Calculated properties

Q: What does DFT-r2SCAN give for a neutral O vacancy in K2Hf(AsO4)2 (space group P-3)?
A: The change in net spin moment caused by a single vacancy is 0.00 μ_B.

Task: estimate the DFT-r2SCAN result for a neutral Ti vacancy defect (Vac_Ti) in Rh-Ti-In compound Rh2TiIn (space group I4/mmm).
Answer: change in net spin moment caused by a single vacancy 0.00 μ_B

Q: What does DFT-r2SCAN give for a neutral O vacancy in Ra2ZrTaO6 (space group Fm-3m)?
A: The change in net spin moment caused by a single vacancy is 0.00 μ_B.

Q: What does r2SCAN+rVV10 give for a neutral Nb vacancy defect (Vac_Nb) in niobium palladium silicide NbPdSi (space group Pnma)?
A: The change in net spin moment caused by a single vacancy is 0.00 μ_B.

Q: What does DFT-r2SCAN give for a neutral La vacancy defect (Vac_La) in LiLa3Mg2Ag3As6 (space group Cm)?
A: The change in net spin moment caused by a single vacancy is 0.60 μ_B.

Q: What does DFT-r2SCAN give for a neutral Cu vacancy defect (Vac_Cu) in Cs2Cu4ScReTe4Se4 (space group C2)?
A: The change in net spin moment caused by a single vacancy is 1 μ_B.

Task: estimate the DFT-r2SCAN result for a neutral O vacancy defect (Va_O) in Cu2Ni2VW3O16 (space group P2).
Answer: change in net spin moment caused by a single vacancy 0.92 μ_B

Q: What does DFT-r2SCAN give for a neutral Fe vacancy in B2 FeRh (space group Pm-3m)?
A: The change in net spin moment caused by a single vacancy is -2.82 μ_B.

Q: What does DFT-HSE06 give for a neutral O vacancy in α-LiAlO2 (space group R-3m)?
A: The change in net spin moment caused by a single vacancy is 0.00 μ_B.

Task: estimate the DFT-r2SCAN result for a neutral S vacancy defect (Vac_S) in strontium palladium sulfide SrPd3S4 (space group Pm-3n).
Answer: change in net spin moment caused by a single vacancy 0.00 μ_B

Q: What does DFT-r2SCAN give for a neutral W vacancy defect (Vac_W) in orthorhombic Y2W3O12?
A: The change in net spin moment caused by a single vacancy is 2 μ_B.

Q: What does DFT-r2SCAN give for a neutral Si vacancy in SiC (space group P21)?
A: The change in net spin moment caused by a single vacancy is 0.00 μ_B.

Q: What does DFT-r2SCAN give for a neutral O vacancy in calcite-type GaBO3 (space group R-3c)?
A: The change in net spin moment caused by a single vacancy is 0.00 μ_B.

Q: What does DFT-r2SCAN give for a neutral Ga vacancy defect (Vac_Ga) in gallium zirconium nitride GaZr4N4 (space group P4mm)?
A: The change in net spin moment caused by a single vacancy is 0.00 μ_B.

Q: What does DFT-r2SCAN give for a neutral O vacancy in Mn3Nb8O16 (space group P-1)?
A: The change in net spin moment caused by a single vacancy is 0.00 μ_B.

Q: What does r2SCAN+U give for a neutral O vacancy defect (Vac_O) in strontium nickel oxide SrNiO3 (space group P6_3cm)?
A: The change in net spin moment caused by a single vacancy is 0.00 μ_B.

Task: estimate the r2SCAN+rVV10 result for a neutral Te vacancy defect (Vac_Te) in Ba4InAs3Te (space group Pbam).
Answer: change in net spin moment caused by a single vacancy 0.92 μ_B

Q: What does DFT-r2SCAN give for a neutral S vacancy defect (Vac_S) in nickel hafnium sulfide NiHfS2 (space group P3m1)?
A: The change in net spin moment caused by a single vacancy is 0.00 μ_B.

Task: estimate the DFT-r2SCAN result for a neutral Pt vacancy defect (Vac_Pt) in platinum germanide Pt2Ge (space group P-3).
Answer: change in net spin moment caused by a single vacancy 0.00 μ_B

Task: estimate the DFT-r2SCAN result for a neutral Mn vacancy in LaMnSb2 (space group P4/nmm).
Answer: change in net spin moment caused by a single vacancy 3.48 μ_B

Task: estimate the DFT-r2SCAN result for a neutral S vacancy defect (Vac_S) in Li3SiS (space group R-3m).
Answer: change in net spin moment caused by a single vacancy 0.00 μ_B

Q: What does r2SCAN+rVV10 give for a neutral Se vacancy defect (Vac_Se) in Li8Zn2As2Se3 (space group R-3m)?
A: The change in net spin moment caused by a single vacancy is 0.00 μ_B.

Q: What does DFT-r2SCAN give for a neutral O vacancy defect (Vac_O) in barium tantalum oxide Ba13Ta16O48 (space group Fm-3m)?
A: The change in net spin moment caused by a single vacancy is 0.00 μ_B.

Task: estimate the DFT-r2SCAN result for a neutral N vacancy defect (Vac_N) in magnesium beryllium scandium nitride Mg3Be12Sc2N12 (space group P-31m).
Answer: change in net spin moment caused by a single vacancy 0.00 μ_B